Computed values

At the PBEsol, harmonic level, sodium azide (space group I4/mcm, #140) (element: Na) shows a 1D u_rms (Na, 298 K, PBEsol) of 0.154 Å.